Computed values

rhombohedral YTiN2 (R-3m)
functional: HSE03
theoretical band gap: 0.0 eV

rhombohedral Pb3SnSTe3 (R3m), uniaxial strain ε = +2% along [0001]
functional: GGA-PBEsol
remark: doubtful: the gap is so narrow that the bands may be crossed or inverted
theoretical band gap: 0.1 eV

monoclinic Tl2In3Br3I2 (C2/m)
functional: WC
theoretical band gap: 1.2 eV

orthorhombic Y2PdSi (Amm2)
functional: HSE
theoretical band gap: 0.0 eV